crystal; space group; system; theory; remark; result
InAs; F4̄3m, #216; tensile loading in the [210] direction, uniaxial stress state; DFT-r2SCAN; -; "true axial stress σ_t under 26.2% tensile strain 9.93 GPa; true axial stress σ_t under 27.5% tensile strain 9.20 GPa"
m-HfO₂; -; Sc_Hf-Cuᵢ associate, total spin moment of 1 μB in the +1 charge state and 0 μB in the 0 charge state; HISS + one-dimensional multiphonon theory with HSE06 coupling; "other routes probably dominate; depends on where the coupling is taken; such values missed their lab check badly, and real capture can be far faster"; direct multiphonon electron capture cross-section at room temperature, charge state +1 3.8e-21 cm²